Computed values

compound; space group; case; method; result
orthorhombic CuScSnTe₂Se; No. 63; Mössbauer signal from 119Sn nuclei; DFT-r2SCAN; "isomer shift against CaSnO3 or SnO2 (Sn) 3.77 mm/s; quadrupole splitting (Sn) -0.34 mm/s; field gradient Vzz (Sn) 4.13 ×10²¹ V/m²; field gradient's asymmetry (Sn) 0.04"
trigonal GaSnTaO₆; No. 163; Mössbauer signal from 119Sn nuclei; DFT-r2SCAN; "isomer shift against CaSnO3 or SnO2 (Sn) 0.01 mm/s; quadrupole splitting (Sn) 0.04 mm/s; field gradient Vzz (Sn) -0.44 ×10²¹ V/m²; field gradient's asymmetry (Sn) 0.00"
orthorhombic PtSn; No. 62; Mössbauer signal from 119Sn nuclei; DFT-r2SCAN; "isomer shift against CaSnO3 or SnO2 (Sn) 1.73 mm/s; quadrupole splitting (Sn) -0.83 mm/s; field gradient Vzz (Sn) 9.13 ×10²¹ V/m²; field gradient's asymmetry (Sn) 0.77"
tetragonal Ag₉Ga₂Sn; No. 123; Mössbauer signal from 119Sn nuclei; DFT-r2SCAN; "isomer shift against CaSnO3 or SnO2 (Sn) 2.12 mm/s; quadrupole splitting (Sn) -0.14 mm/s; field gradient Vzz (Sn) 1.67 ×10²¹ V/m²; field gradient's asymmetry (Sn) 0.00"
tetragonal Sr₂CoSnO₆; No. 123; Mössbauer signal from 119Sn nuclei; DFT-r2SCAN; "isomer shift against CaSnO3 or SnO2 (Sn) -0.04 mm/s; quadrupole splitting (Sn) -0.72 mm/s; field gradient Vzz (Sn) 8.65 ×10²¹ V/m²; field gradient's asymmetry (Sn) 0.05"
monoclinic RbSnBrCl₂; No. 11; Mössbauer signal from 119Sn nuclei; r²SCAN+rVV10; "isomer shift against CaSnO3 or SnO2 (Sn) 3.32 mm/s; quadrupole splitting (Sn) 1.42 mm/s; field gradient Vzz (Sn) -17.0 ×10²¹ V/m²; field gradient's asymmetry (Sn) 0.20"
cubic ScNiCuSn; No. 216; Mössbauer signal from 119Sn nuclei; DFT-r2SCAN; "isomer shift against CaSnO3 or SnO2 (Sn) 1.31 mm/s; quadrupole splitting (Sn) 0.00 mm/s"
RbTl2Sn2I7; Imm2; 119Sn Mössbauer spectrum; r²SCAN+rVV10; "isomer shift against CaSnO3 or SnO2 (Sn) 3.68 mm/s; quadrupole splitting (Sn) 0.53 mm/s; field gradient Vzz (Sn) -5.91 ×10²¹ V/m²; field gradient's asymmetry (Sn) 0.69"
rocksalt SnS; -; Mössbauer signal from 119Sn nuclei; DFT-r2SCAN; "isomer shift against CaSnO3 or SnO2 (Sn) 3.83 mm/s; quadrupole splitting (Sn) 0.00 mm/s"
monoclinic SnTe₂; No. 11; Mössbauer signal from 119Sn nuclei; r²SCAN+rVV10; "isomer shift against CaSnO3 or SnO2 (Sn) 2.57 mm/s; quadrupole splitting (Sn) -0.65 mm/s; field gradient Vzz (Sn) 7.48 ×10²¹ V/m²; field gradient's asymmetry (Sn) 0.53"
trigonal AcRhSnO₆; No. 163; Mössbauer signal from 119Sn nuclei; DFT-r2SCAN; "isomer shift against CaSnO3 or SnO2 (Sn) 0.29 mm/s; quadrupole splitting (Sn) -0.35 mm/s; field gradient Vzz (Sn) 4.26 ×10²¹ V/m²; field gradient's asymmetry (Sn) 0.00"
orthorhombic CaPtInSn; No. 38; Mössbauer signal from 119Sn nuclei; DFT-r2SCAN; "isomer shift against CaSnO3 or SnO2 (Sn) 1.83 mm/s; quadrupole splitting (Sn) -0.70 mm/s; field gradient Vzz (Sn) 7.96 ×10²¹ V/m²; field gradient's asymmetry (Sn) 0.65"